| formula | space group | case | theory | remark | result |
|---|---|---|---|---|---|
| C27H22N2O | P-1, triclinic | under 3 GPa | rVV10 | - | hole effective mass (harmonic mean over directions) 2.025 m_0 |
| C2H2N4O12 | P2_1/c, monoclinic | ε_biax = +1.2% in the (010) plane | HSE06+D3(BJ) | doubtful | hole effective mass (harmonic mean over directions) 3.928 m_0 |
| C2 N4 O4 Se3 | C2/c, monoclinic | - | optPBE-vdW | doubtful | hole effective mass (harmonic mean over directions) 3.058 m_0 |
| Cu2MnHfS4 | I-42m | +2% biaxial strain in the (010) plane | r²SCAN+rVV10 | - | hole effective mass (harmonic mean over directions) 1.377 m_0; highest spin moment of any atom 4.356 μB |
| BaAl2TiO6 | P4/mmm | on the lattice of BaAl2HfO6 | r²SCAN | - | hole effective mass (harmonic mean over directions) 1.895 m_0 |
| Br6 Ga1 Rb1 | P1, triclinic | - | r²SCAN | doubtful | hole effective mass (harmonic mean over directions) 3.169 m_0 |
| Si2H4O2SSe | Pc | - | r²SCAN+D3(BJ) | - | hole effective mass (harmonic mean over directions) 2.644 m_0 |
| As2 Ba1 Zn2 | P-3m1, trigonal | ε_biax = -1% in the (0001) plane | PBEsol | doubtful: the gap is so narrow that the bands may be inverted | hole effective mass (harmonic mean over directions) 0.131 m_0 |
| Al4NPAs2 | P3m1 | - | r²SCAN | doubtful: the gap is so narrow that the bands may be inverted | hole effective mass (harmonic mean over directions) 0.351 m_0 |
| AuCd2GaS4 | I-42m | - | r²SCAN | - | hole effective mass (harmonic mean over directions) 0.407 m_0 |
| Li2SrGeSe4 | I-42m | at 0.5 GPa | AM05 | - | hole effective mass (harmonic mean over directions) 0.624 m_0 |
| Au1 Cs2 H5 | I4mm, tetragonal | ε_biax = -2% in the (001) plane | PBEsol+D4 | - | hole effective mass (harmonic mean over directions) 1.120 m_0; E_strained − E_unstrained 0.895 meV per atom; average of the two in-plane principal stresses (tension taken as positive) -0.340 GPa |
| F2 H18 N2 Pd1 Sn6 | C2/m, monoclinic | - | rVV10 | doubtful | hole effective mass (harmonic mean over directions) 8.550 m_0 |
| C12H8AgN5O3 | C2 | at 1.5 GPa | LDA | - | hole effective mass (harmonic mean over directions) 3.289 m_0 |
| rock-salt SrS | Fm-3m | - | r²SCAN | - | hole effective mass (harmonic mean over directions) 0.559 m_0 |
| C12H8O4S4 | C222_1, orthorhombic | ε_biax = +2.4% in the (001) plane | BLYP+D3 | doubtful | hole effective mass (harmonic mean over directions) 9.181 m_0 |